First-principles data

- a-HfO$_2$ with F coverage of 6.7 nm⁻², surface Hf atom (bonded to 6 O, and to F of the adsorbate; 3.7 Å below the adsorbate-free surface's top heavy atom) beside intact adsorbed MoF6, adsorbate coverage of 0.84 per nm²: r²SCAN ΔSCF on r²SCAN+rVV10 geometries (remark: its lab check passed, but had no case like this; one small patch, and a learned potential made the glass; the surface is metastable, as it has a lower form; a bond of the surface opens; less sure for a transition metal in a compound) ΔBE(Hf 4f7/2) vs. the substrate peak 0.29 eV, Hf 4f7/2 CLS in the initial-state approximation, relative to the substrate peak 0.22 eV, final-state term of ΔE$_B$(Hf 4f7/2) relative to the substrate peak 0.07 eV
- pristine (001) facet of C54-type TiSi$_2$, Hf atom (bonded to 4 N, and to 2 Si of the surface) of intact adsorbed Hf(NEtMe)4, adsorbate coverage of 0.64 per nm²: r²SCAN ΔSCF on r²SCAN+rVV10 geometries (remark: not checked against measurements; the thin slab distorts; the surface is metastable, as it has a lower form; less sure for a transition metal in a compound) core-level Hf 4f7/2 binding-energy shift (relative to Hf bonded to 4 N in gaseous Hf(NEtMe)4, after adding the adsorbate-free surface's work function) -0.69 eV, initial-state part of the Hf 4f7/2 shift (relative to Hf bonded to 4 N in gaseous Hf(NEtMe)4, after adding the adsorbate-free surface's work function) 1.61 eV, final-state (screening) part of the Hf 4f7/2 shift (relative to Hf bonded to 4 N in gaseous Hf(NEtMe)4, after adding the adsorbate-free surface's work function) -2.30 eV
- pristine TiN(100), Hf atom (bonded to 10 C and 2 Cl) of intact adsorbed HfCp2Cl2, adsorbate coverage of 0.86 per nm²: PBEsol ΔSCF on r²SCAN+rVV10 geometries (remark: not checked against measurements; a charge-transfer final state, so the main line may lie higher; less sure for a transition metal in a compound) core-level Hf 4f7/2 binding-energy shift (relative to Hf bonded to 2 Cl and 10 C in gaseous HfCp2Cl2, after adding the adsorbate-free surface's work function) -3.42 eV
- amorphous InGaZnO4 with 6.9 OH per nm², Hf atom (bonded to 4 N, and to O of the surface) of intact adsorbed Hf(NEtMe)4, coverage 0.43 per nm²: r²SCAN ΔSCF on r²SCAN+rVV10 geometries (remark: not checked against measurements; one small patch, and a learned potential made the glass; the surface is metastable, as it has a lower form; at best metastable, as a reacted form is lower; less sure for a transition metal in a compound) hafnium 4f7/2 photoemission binding-energy shift ΔE$_b$, referenced to Hf bound to 4 N in tetrakis(ethylmethylamino)hafnium gas 0.07 eV, Hf 4f7/2 ΔBE (initial state) relative to Hf bonded to 4 N in gaseous tetrakis(ethylmethylamino)hafnium 0.87 eV, final-state relaxation contribution to the Hf 4f7/2 XPS shift relative to Hf bonded to 4 N in the gas-phase Hf(NEtMe)4 molecule -0.80 eV
- clean silicon (111) surface with its 2×2 adatom–rest-atom reconstruction, Hf atom (bonded to 4 Cl, and to Si of the surface) of intact adsorbed HfCl4, adsorbate coverage of 0.65 per nm²: r²SCAN ΔSCF on r²SCAN+rVV10 geometries (remark: not checked against measurements; the real surface's full reconstruction is left out; partly dissociated, with a bond stretched by over 18%; at best metastable, as a reacted form is lower; less sure, as electrons probably drifted into a level that the hole pulls down; less sure for a transition metal in a compound) Hf 4f7/2 binding energy shift relative to Hf bonded to 4 Cl in gas-phase HfCl$_4$ -2.55 eV, final-state effect on the Hf 4f7/2 core-electron binding energy shift from Hf bonded to 4 Cl in gaseous HfCl$_4$ -2.28 eV